Computed values

Q: What does r2SCAN meta-GGA give for Co6NiTa2V2 (P3m1, #156)?
A: The volume is 12.3 Å³ per atom.